First-principles data

With Boltzmann equation in r²SCAN+rVV10, we obtain for Mg2CdSe3 (space group Cc, no. 9) a ratio of maximum to minimum directional lattice thermal conductivity at 300 K from the Boltzmann transport equation with the r2SCAN functional of 1.16, a lowest directional κL at 300 K (r2SCAN+vdW) of 4.95 W/(m K), a mean ratio of phonon line width to phonon frequency at 300 K (DFT-BTE, r2SCAN) of 1.01 % and an average κL at 300 K (BTE, r2SCAN) of 5.30 W/(m K). Calculations on Sr2InNbO6 (space group P21/c) with r2SCAN meta-GGA yield a magnetic moment of 0.00 μB/atom. Calculations on MgGa2S4 (space group R-3m, no. 166) (temperature: 300, carriers: electrons, doping: 19) with r2SCAN meta-GGA yield a ratio of the maximum n-type power factor along the best axis to the worst-axis power factor at the same carrier concentration (AMSET, 300 K) of 1.9, a zT_max (n-type, 300 K, assumed κ_lat) of 0.12, a deformation potential Ξ of the conduction band of 5.4 eV and an electronic dielectric constant supplied to AMSET of 5.2. With r2SCAN meta-GGA, we obtain for the (121) MgFeCo surface (space group Imma, no. 74) a surface formation energy of 1.77 J/m^2.